First-principles data

Q: What does GFN1-xTB (tight binding) give for Mo4Se5S3 (space group Cm) (-0.5% uniaxial strain along [010])?
A: The cell volume per atom is 19 Å3/atom.

Q: What does r2SCAN+rVV10 give for GaNbO4 (space group I-4m2) (remark: doubtful: it includes the strain energy of another functional's geometry)?
A: The heat of formation is -2.6 eV/atom.

Task: estimate the LDA result for ordered W0.25Mo0.75Te2 (space group Pmm2).
Answer: theoretical band-gap energy 0.7 eV

Q: What does PBE give for TiPtS4 (space group P2/m)?
A: The theoretical band-gap energy is 0.3 eV.

Task: estimate the LDA result for InBNP (space group P-6m2).
Answer: theoretical band-gap energy 0.0 eV

Q: What does PET-OMat-S (machine-learned potential) give for Ti2AlC MAX phase (space group P63/mmc) (at 3 GPa) (remark: without LO-TO splitting)?
A: The highest Γ-point phonon frequency is 663 cm^-1.

Task: estimate the PBEsol result for ScGa5N6 (space group Cm).
Answer: mean distance between the scandium site and the 4 closest atoms 2.053 angstrom

Task: estimate the SevenNet-0 (machine-learned potential) result for La4CuGaO8 (space group C2/m).
Answer: lowest zone-centre optic mode frequency (negative when imaginary) -89.11 cm^-1

Task: estimate the PBE result for WCoPtNi (space group Pmmm).
Answer: mean density of states in a window of roughly ±0.2 eV centred on E_F 1.307 states/eV per atom

Q: What does PBEsol give for RuCoNiSi6 (space group I4mm)?
A: The lattice parameter a is 3.790 angstrom, the c-axis lattice parameter is 16.74 angstrom, the density is 5.347 g/cm3 and the average distance from each atom to its closest neighbor is 2.322 angstrom.

Q: What does PBEsol give for SrLaGaO4 (space group I4mm)?
A: The cell volume per atom is 13 Å3/atom.

Q: What does TPSS give for Mo5Ni (space group P-6m2)?
A: The heat of formation is 0.4 eV/atom.